{"compound": "SrAgCuTe2", "space_group": "Pnma", "method": "HSE06+D3", "net magnetization [Bohr magnetons per atom]": 0.00}
{"compound": "Bi2CaSrZn", "space_group": "Cmc2_1", "method": "r²SCAN+rVV10", "net magnetization [Bohr magnetons per atom]": 0.00}
{"compound": "Fe2Si", "space_group": "P-3m1", "method": "r2SCAN", "net magnetization [Bohr magnetons per atom]": 1.30}
{"compound": "Al2BiTi4", "space_group": "P4/nmm", "method": "PBEsol", "net magnetization [Bohr magnetons per atom]": 0.00}
{"compound": "B2Rh6Sn5", "space_group": "P-62m", "method": "r2SCAN", "net magnetization [Bohr magnetons per atom]": 0.00}
{"compound": "C5Hf2Ta4", "space_group": "C2", "method": "r2SCAN", "net magnetization [Bohr magnetons per atom]": 0.00}
{"compound": "Ca2TiVO6", "space_group": "P21/c", "method": "HSE06", "remark": "the magnetic order is undecided", "net magnetization [Bohr magnetons per atom]": 0.10}
{"compound": "BBi18CIn4Zr30", "space_group": "Pmc2_1", "method": "r2SCAN", "net magnetization [Bohr magnetons per atom]": 0.00}
{"compound": "K2LaO10Sb3", "space_group": "Pnn2", "method": "r2SCAN", "net magnetization [Bohr magnetons per atom]": 0.00}
{"compound": "Al5LiTe4", "space_group": "I-4", "method": "r²SCAN+rVV10", "net magnetization [Bohr magnetons per atom]": 0.00}
{"compound": "MoOsB2", "space_group": "Pmc21", "method": "r2SCAN", "net magnetization [Bohr magnetons per atom]": 0.00}
{"compound": "AlCNSi", "space_group": "Pca2_1", "method": "r2SCAN", "net magnetization [Bohr magnetons per atom]": 0.00}
{"compound": "ClO3SmSn2", "space_group": "P4/nmm", "method": "r²SCAN+rVV10", "remark": "4f moments left out", "net magnetization [Bohr magnetons per atom]": 0.00}
{"compound": "Y5Ni2Bi", "space_group": "I4/mcm", "method": "r2SCAN", "net magnetization [Bohr magnetons per atom]": 0.00}
{"compound": "BaPbZr2O6", "space_group": "R3", "method": "r2SCAN", "net magnetization [Bohr magnetons per atom]": 0.00}
{"compound": "GeNb6O16", "space_group": "Cc", "method": "r2SCAN", "net magnetization [Bohr magnetons per atom]": 0.00}
{"compound": "Nd2ThPt2", "space_group": "C2/m", "method": "r2SCAN", "remark": "4f moments left out", "net magnetization [Bohr magnetons per atom]": 0.11}
{"compound": "Au2MnV", "space_group": "P4mm", "method": "r2SCAN", "net magnetization [Bohr magnetons per atom]": 0.26}
{"compound": "SrGe3SiO9", "space_group": "P3", "method": "HSE06", "net magnetization [Bohr magnetons per atom]": 0.00}
{"compound": "FLa23O47Tc", "space_group": "Pm", "method": "r2SCAN", "remark": "the magnetic order is undecided", "net magnetization [Bohr magnetons per atom]": 0.04}
{"compound": "O9Si2Sr3Zr", "space_group": "P2_1/c", "method": "r2SCAN", "net magnetization [Bohr magnetons per atom]": 0.00}
{"compound": "MgO8RuS2", "space_group": "C2/m", "method": "HSE06", "net magnetization [Bohr magnetons per atom]": 0.00}
{"compound": "AlPSeS3", "space_group": "P-4", "method": "HSE06+D3", "net magnetization [Bohr magnetons per atom]": 0.00}
{"compound": "Ni13O16Rh2", "space_group": "R-3m", "method": "r²SCAN+U", "net magnetization [Bohr magnetons per atom]": 0.06}